r2SCAN+rVV10 gives Ge-site Pd (Pd_Ge) in Hf3Ge2 (P4/mbm, No. 127) (on 1 of 12 sublattice sites) a DOS near E_F (about ±0.4 eV) of 0.655 states/eV per atom. hybrid DFT (HSE06) predicts that FeGa (R-3m, No. 166) has a DOS near E_F (about ±0.4 eV) of 0.323 states/eV per atom, a spin polarization P close to the Fermi level of -20.56 % and a maximum spin magnetic moment on a single atom of 3.008 Bohr magnetons.